WVS2Se2 (space group P-6m2), Sb_Se defect, sublattice concentration 1/8 | PBE+D3(BJ) | near-Fermi-level density of states (DOS, window half-width ≈ 0.4 eV) 0.380 states/eV per atom | electron spin polarization in an energy window around EF -3.49 % | maximum site-projected spin moment 0.523 Bohr magnetons
Ti5C2N3 (space group I4/mmm) | LAK | near-Fermi-level density of states (DOS, window half-width ≈ 0.4 eV) 0.328 states/eV per atom